AuLa5 (P4/mmm) / DFT (PBEsol) (remark: without LO-TO splitting) / highest-frequency Γ mode without LO–TO splitting 103 cm^-1
Ru5Sc6Sn (C2/m), substitutional lanthanum on the scandium site (9-fold site), 1 out of 12 / PET-MAD-S 1.6 (machine-learned potential) / ΔE_sub 1.48 eV
Ag2S3Sb (Imm2), (010) face, thickness t = 11.8 Å / hybrid DFT (HSE06) (remark: doubtful: the cell's symmetry or starting geometry may have kept it from a lower structure) / electronic density of states near the Fermi level (within about 0.2 eV) 0.076 states/eV per atom
LaN2V (P3_1), substitutional phosphorus on the nitrogen site, 1 out of 18 / DFT (r2SCAN) / unit-cell edge length a 5.628 Å / length of lattice vector c 6.650 Å / mean dopant-site bond length (CN = 2) 2.224 Å / lattice volume change on a per-atom basis 3.287 %
Rh2CuAl (P4/mmm), Hg substituting for Al, 1 in 8 / r2SCAN+SOC / electronic density of states near the Fermi level (within about 0.4 eV) 0.842 states/eV per atom
Ba2CN2Br2 (C2/m), (010) surface, 11.5 Å film / hybrid DFT (HSE06) / mean NN distance 2.217 Å / z_max − z_min of the slab's atomic positions 9.829 Å / min. internuclear distance 1.226 Å
Mo3Ti (Cmmm), (010) face, thickness t = 4.5 Å / DFT (r2SCAN) / work function 4.57 eV
Fe3PdPt2, (101) thin film, film thickness ca. 10 Å, Miller indices {301} in the underlying tetragonal lattice, Co substitution at the outermost Pt positions / DFT (PBEsol) / electronic density of states near the Fermi level (within about 0.2 eV) 0.863 states/eV per atom / spin polarization ratio near the Fermi energy -59.04 % / highest spin magnetic moment among all atomic sites 3.060 μ_B
Ag4Zn5 (I4/mmm), (100) surface, 16.5 Å film / DFT (r2SCAN) / mean NN distance 2.667 Å / z_max − z_min of the slab's atomic positions 15.10 Å / min. internuclear distance 2.580 Å
Fe3Pd13 (Amm2), neutral Pd vacancy (site 4 of 7), 32-atom cell, Pd-rich / DFT (r2SCAN) / ΔEf 1.38 eV
Mn4CuS8 (F-43m), (001) surface, 4.6 Å film / hybrid DFT (HSE06) (remark: not the ground state) / computed electronic band gap 0.00 eV
C15 Cr2Nb (Fd-3m), substitutional tin on the niobium site, 1 out of 8 / hybrid DFT (HSE06) / ΔE_sub -0.18 eV
Au2BaCa2 (I4/mmm), substitutional copper on the gold site, 1 out of 10 / DFT (r2SCAN) / ΔE_sub 1.75 eV
GePtU (Imm2) / PET-OMat-S (machine-learned potential) / ΔEf -0.64 eV atom⁻¹
strontium mononitride (C2/m), (001) face, thickness t = 19.9 Å / hybrid DFT (HSE06) (remark: doubtful: it includes the strain energy of another functional's geometry) / surface energy 0.55 J m⁻²
SnTa8 (I4/mmm) / MS-B86bl / computed electronic band gap 0.00 eV
AgSn4 (Ccce) / DFT (r2SCAN) / V/N 25.8 Å³/atom
CaCl6CsMn (C2), (100) face, thickness t = 6.9 Å / DFT-LDA / total magnetic moment per atom 0.44 μB per atom
BaInMgSr (F-43m), (110) face, thickness t = 11.7 Å / DFT (PBEsol) / electronic density of states near the Fermi level (within about 0.2 eV) 0.756 states/eV per atom
AsN2S2Y6 (C2/m), substitutional scandium on the yttrium site (site 1 of 2), 1 out of 24 / hybrid DFT (HSE06) (remark: doubtful: it includes the strain energy of another functional's geometry) / ΔE_sub 0.27 eV
ordered Mg0.2Cd0.2Zn0.6Te (R3m), (11-20) face, thickness t = 6.6 Å / vdW-DF2 (remark: doubtful: it includes the strain energy of another functional's geometry) / surface energy 0.29 J m⁻²
Cd3SnS4 (P4/mmm) / DFT (PBEsol) / electronic density of states near the Fermi level (within about 0.4 eV) 0.137 states/eV per atom
Sn4PtS9Se (Cm), Br substituting for S (site 9 of 9), 5.56% Br / r2SCAN+D3(BJ) / computed width of the largest electronic gap close to EF 1.341 eV / computed E_gap (HOMO-LUMO) 0.000 eV
ST12 germanium, zinc substitutional (site 1 of 2), 1 out of 48 / PET-OMat-S (machine-learned potential) / ΔE_sub 0.79 eV